Computed values

1. ZrLa2SrO6 [R3, rhombohedral]: r2SCAN average Bader volume of Sr 16.6 Å^3, average Bader volume of La 19.7 Å^3, average Bader volume of Zr 10.5 Å^3, average Bader volume of O 15.6 Å^3
2. La2GeSi3 [Fmmm]: r2SCAN average Bader volume of La 22.7 Å^3, average Bader volume of Ge 23.4 Å^3, average Bader volume of Si 21.7 Å^3
3. Pt6Fe7 [R-3m, rhombohedral]: r2SCAN average Bader volume of Fe 10.1 Å^3, average Bader volume of Pt 17.6 Å^3
4. Sm3Ba3NaSi6O20 [Ama2, orthorhombic]: r2SCAN average Bader volume of Na 9.7 Å^3, average Bader volume of Ba 24.9 Å^3, average Bader volume of Sm 15.3 Å^3, average Bader volume of Si 2.8 Å^3, average Bader volume of O 16.9 Å^3
5. Au2Zr3Hf [P4mm, tetragonal]: r2SCAN average Bader volume of Hf 18.0 Å^3, average Bader volume of Zr 17.8 Å^3, average Bader volume of Au 25.5 Å^3
6. Hf4SiC2S [P-6m2]: r2SCAN average Bader volume of Hf 12.6 Å^3, average Bader volume of Si 23.0 Å^3, average Bader volume of C 14.1 Å^3, average Bader volume of S 20.0 Å^3
7. Ti2GeSi3 [Pmmn]: r2SCAN average Bader volume of Ti 10.0 Å^3, average Bader volume of Ge 18.5 Å^3, average Bader volume of Si 16.5 Å^3
8. In2Y5O2 [Imma, orthorhombic]: r2SCAN average Bader volume of Y 18.0 Å^3, average Bader volume of In 46.3 Å^3, average Bader volume of O 15.2 Å^3